First-principles data

r2SCAN gives boundary diffusion of B in fcc Cu along the Σ11 (113)[11̄0] symmetric tilt boundary (remark: this method missed its lab check) an energy barrier for interstitial boron migration parallel to [11̄0] of 1.70 eV and an energy barrier for interstitial boron migration parallel to [332̄] of 1.70 eV.